Calculated properties

According to r2SCAN+U, spinel CoFe2O4 in Fd-3m has a shear modulus μ of 71 GPa and an elastic modulus of 189 GPa.
At the r2SCAN level, WHfBaO₆ in Pnnm, No. 58 shows a net magnetization of 0.00 μB/atom.